Crystal; Space group; Method; Result
orthorhombic K2Fe4Cm2O11; Cmmm, no. 65; r2SCAN+U; "per-atom electron population of the occupied K(3p) states 5.9; centre of gravity of the occupied K 3p states with respect to the Fermi energy -12.27 eV; per-atom electron population of the occupied Fe(3d) states 5.7; centre of gravity of the occupied Fe 3d states with respect to the Fermi energy -6.05 eV; Cm 6d orbital occupancy per atom 1.2; centre of gravity of the filled curium 6d states with respect to the Fermi energy -3.59 eV"
monoclinic TlNF; P21/c, no. 14; r2SCAN+rVV10; "per-atom electron population of the occupied Tl(6s) states 1.7; mean energy of the filled thallium 6s states measured from the valence band edge -2.24 eV; per-atom electron population of the occupied Tl(6p) states 0.6; mean energy of the filled thallium 6p states measured from the valence band edge -2.45 eV; per-atom electron population of the occupied N(2p) states 3.0; mean energy of the filled nitrogen 2p states measured from the valence band edge -5.92 eV"
TlI-type thallium bromide; -; r2SCAN+rVV10; "per-atom electron population of the occupied Tl(6s) states 1.9; mean energy of the filled thallium 6s states measured from the valence band edge -3.82 eV; per-atom electron population of the occupied Tl(6p) states 0.9; per-atom electron population of the occupied Br(4p) states 5.4; mean energy of the filled bromine 4p states measured from the valence band edge -1.83 eV"
hexagonal AgCd3Zr3F20; P63/m, no. 176; r²SCAN; "per-atom electron population of the occupied F(2p) states 5.6; mean energy of the filled fluorine 2p states measured from the valence band edge -2.72 eV"